Calculated properties

Task: estimate the DD-RSH-CAM result for the Cl_Se defect in alpha-GeSe.
Answer: distance from the Cl atom to its nearest neighbour, Ge (charge +1) 2.48 Å, displacement of the Cl atom from the lattice site (charge +1) 0.24 Å, distance from the Cl atom to its nearest neighbour, Ge (charge -1) 2.37 Å and displacement of the Cl atom from the lattice site (charge -1) 0.20 Å

Task: estimate the DD-RSH-CAM result for the Cl_Se defect in ordered GeSe₀.₇₅S₀.₂₅ (P-1) (an ordered alloy, on the 2i site with 3 Ge neighbours at a mean 2.56 Å).
Answer: distance from the Cl atom to its nearest neighbour, Ge (charge +1) 2.50 Å, displacement of the Cl atom from the lattice site (charge +1) 0.21 Å, distance from the Cl atom to its nearest neighbour, Ge (charge -1) 2.38 Å and displacement of the Cl atom from the lattice site (charge -1) 0.26 Å

Task: estimate the DD-RSH-CAM result for the Cl_Ge defect in Ge.
Answer: distance from the Cl atom to its nearest neighbour, Ge (charge +1) 2.49 Å, displacement of the Cl atom from the lattice site (charge +1) 0.49 Å, distance from the Cl atom to its nearest neighbour, Ge (charge 0) 2.53 Å, displacement of the Cl atom from the lattice site (charge 0) 0.97 Å, distance from the Cl atom to its nearest neighbour, Ge (charge -1) 2.38 Å and displacement of the Cl atom from the lattice site (charge -1) 1.44 Å

Q: What does r2SCAN+rVV10 give for the Cl_Se defect in cristobalite-like GeSe₂ (I-42d)?
A: The distance from the Cl atom to its nearest neighbour, Ge (charge +1) is 2.41 Å, the displacement of the Cl atom from the lattice site (charge +1) is 0.32 Å, the distance from the Cl atom to its nearest neighbour, Ge (charge 0) is 2.21 Å, the displacement of the Cl atom from the lattice site (charge 0) is 0.53 Å, the distance from the Cl atom to its nearest neighbour, Ge (charge -1) is 2.17 Å and the displacement of the Cl atom from the lattice site (charge -1) is 0.92 Å.